DFT results

Hf3TiO8 [I-42m] by r²SCAN => electron effective mass 2.99 mₑ
tetragonal Cu2MnSnTe4 [I-42m], at 4 GPa by PBEsol => unit-cell edge length a 5.947 Å, c 11.90 Å, mass density 6.399 g/cm³, nearest-neighbor distance averaged over all atoms 2.537 Å, mean bond length between the Sn site and its 4 nearest neighbours 2.781 Å; vs observed: Cu2MnSnTe4 (tetragonal, I-42m) at ambient pressure: a = 6.049, c = 12.098 Å
monoclinic SnGe6Pb [Pm], (100) plane strained biaxially by +2% by r²SCAN => DOS within ~0.2 eV of E_F 0.087 states/eV per atom
Zn4Sn2SiGeN8 [P1], -3% biaxial strain in the (001) plane by r²SCAN => direction-averaged hole mass m_h (harmonic mean) 0.515 mₑ
tetragonal Bi2RuFeO6 [P4/mmm], at 8 GPa by PBE+U => net magnetization 0.61 Bohr magnetons per atom
monoclinic Y6InAlN8 [C2/m], uniaxial strain ε = +0.75% along [100] by r²SCAN => calculated bandgap 1.13 eV
rhombohedral HfTi3NbN5 [R3m], (0001) plane strained biaxially by +0.5% by PBE => DOS within ~0.2 eV of E_F 0.420 states/eV per atom, energy difference ΔE with respect to the unstrained lattice 0.686 meV atom⁻¹, average in-plane normal stress (+ tensile, − compressive) 2.323 GPa
monoclinic Na2HfWO6 [C2] by PBE => formation energy -2.51 eV atom⁻¹
rhombohedral CdCu3SnSiO8 [R3m] by PBEsol => unit-cell edge length a 5.772 Å, c 16.30 Å, mass density 6.121 g/cm³, nearest-neighbor distance averaged over all atoms 1.863 Å, minimum distance from Cu to its nearest neighbors 1.941 Å, longest Cu bond length in the first coordination shell 2.263 Å
hcp Ru [P63/mmc], -3.6% biaxial strain in the (11-20) plane, other dimensions held by EAM (force field) => minimum optical phonon frequency ω_min at the Γ point (imaginary modes negative) 70.79 cm⁻¹
tetragonal zinc gallium selenide [I-4], keeping the ZnIn2Se4 lattice by HSE06@PBE => calculated bandgap 1.76 eV; vs observed: unstrained ZnGa2Se4 (defect chalcopyrite, I-4): band gap = 2.2 eV (298 K, approximate)
monoclinic BaSr3F8 [C2/m] by PBEsol => mean atomic volume 16.8 A^3/atom